Calculated properties

amorphous phase of In-Ga-Zn-O with 1:1:4 cation stoichiometry, Zn atom (bonded to 4 O; 3.76 Å from the defect) at an O vacancy holding one H (charge +1; as H on metal; the missing O was bonded to 1 Ga and 3 Zn; nearest metals Ga at 1.7 Å, Zn at 1.9 Å, Zn at 2.5 Å, Zn at 2.6 Å and Zn at 3.2 Å) | HSE06 on r²SCAN geometries (remark: such values missed their lab check; a learned potential made the glass; includes a lasting rearrangement of the glass) | QCC C_Q for Zn-67 26.7 MHz
amorphous phase of In-Ga-Zn-O with 5:1:3 cation stoichiometry, Zn atom (bonded to 4 O; 2.56 Å from the defect) at interstitial H (charge +1; as a hydroxyl; nearest metals Ga at 2.4 Å, Zn at 2.5 Å, Zn at 2.6 Å, Zn at 3.1 Å and Ga at 3.2 Å) | LAK on r²SCAN geometries (remark: such values missed their lab check; a learned potential made the glass; includes a lasting rearrangement of the glass) | QCC C_Q for Zn-67 19.8 MHz
amorphous InGaZnO4 generated with a cooling rate of 270 K/ps, Zn atom (bonded to 4 O; 3.84 Å from the defect) at an O vacancy holding two H (charge 0; as two H on metals; the missing O was bonded to 2 In and 2 Ga; nearest metals Ga at 1.8 Å, In at 2.1 Å, Ga at 2.4 Å, In at 2.5 Å and In at 3.6 Å) | LAK on r²SCAN geometries (remark: such values missed their lab check; a learned potential made the glass) | QCC C_Q for Zn-67 -19.6 MHz
amorphous In-Ga-Zn oxide (In:Ga:Zn = 1:3:2), Zn atom (bonded to 4 O; 2.44 Å from the defect) at interstitial H (charge +1; as a hydroxyl; nearest metals Ga at 2.3 Å, Zn at 2.4 Å, Ga at 3.3 Å, Zn at 3.3 Å and Zn at 3.4 Å) | HSE06 on r²SCAN geometries (remark: such values missed their lab check; a learned potential made the glass) | QCC C_Q for Zn-67 27.2 MHz
a-InZnO (In:Zn = 1:3), Zn atom (bonded to 4 O; 2.45 Å from the defect) at interstitial H (charge +1; as a hydroxyl; nearest metals Zn at 2.4 Å, Zn at 2.5 Å, Zn at 2.5 Å, Zn at 2.5 Å and In at 2.6 Å) | LAK on r²SCAN geometries (remark: such values missed their lab check; a learned potential made the glass) | QCC C_Q for Zn-67 16.0 MHz
amorphous In-Zn oxide (In:Zn = 1:5), Zn atom (bonded to 3 O; to 4 O without the defect; 3.56 Å from the defect) at an O vacancy holding one H (charge -1; as H on metal; the missing O was bonded to 4 Zn; nearest metals Zn at 1.8 Å, Zn at 1.9 Å, Zn at 2.1 Å, Zn at 2.7 Å and Zn at 3.1 Å) | HSE06 on r²SCAN geometries (remark: such values missed their lab check; a learned potential made the glass; it may ionize in a larger cell; metals trap two of the electrons, and in HSE06 such forms are almost never as stable as charge +1) | QCC C_Q for Zn-67 44.1 MHz
amorphous phase of In-Ga-Zn-O with 4:2:3 cation stoichiometry, Zn atom (bonded to 4 O; to 5 O without the defect; 2.22 Å from the defect) at an O vacancy (charge 0; the missing O was bonded to 2 In and 2 Zn; nearest metals In at 1.7 Å, In at 2.2 Å, Zn at 2.2 Å, Zn at 2.6 Å and In at 3.4 Å) | DFT-r2SCAN (remark: such values missed their lab check; a learned potential made the glass; the sign means little, as η is near 1) | QCC C_Q for Zn-67 -11.1 MHz | quadrupole asymmetry parameter η 0.96
amorphous phase of In-Ga-Zn-O with 1:3:6 cation stoichiometry, Zn atom (neighbours O at 2.01, 2.04, 2.05 and 2.33 Å; H at 1.64 Å; nearest metal Zn at 2.67 Å; 1.64 Å from the defect) at interstitial H (charge -1; as H on metal; nearest metals Zn at 1.6 Å, Zn at 1.7 Å, Zn at 2.7 Å, Zn at 3.0 Å and Zn at 3.0 Å) | DFT-r2SCAN (remark: such values missed their lab check; a learned potential made the glass; usually not the lowest form at this charge; the sign means little, as η is near 1) | QCC C_Q for Zn-67 -19.6 MHz | quadrupole asymmetry parameter η 0.93
a-GaZnO (Ga:Zn = 1:5), Zn atom (bonded to 5 O; 3.78 Å from the defect) at an O vacancy (charge 0; the missing O was bonded to 4 Zn; nearest metals Zn at 1.4 Å, Zn at 1.9 Å, Zn at 1.9 Å, Ga at 3.3 Å and Zn at 3.5 Å) | LAK on r²SCAN geometries (remark: such values missed their lab check; a learned potential made the glass) | QCC C_Q for Zn-67 -17.2 MHz
amorphous phase of In-Ga-Zn-O with 1:1:2 cation stoichiometry, Zn atom (bonded to 4 O; 3.87 Å from the defect) at an O vacancy holding one H (charge -1; as H on metal; the missing O was bonded to 1 In, 1 Ga and 2 Zn; nearest metals Zn at 2.0 Å, Ga at 2.0 Å, In at 2.1 Å, Zn at 2.3 Å and Zn at 3.4 Å) | DFT-r2SCAN (remark: such values missed their lab check; a learned potential made the glass; it may ionize in a larger cell; metals trap two of the electrons, and in HSE06 such forms are almost never as stable as charge +1) | QCC C_Q for Zn-67 17.6 MHz | quadrupole asymmetry parameter η 0.58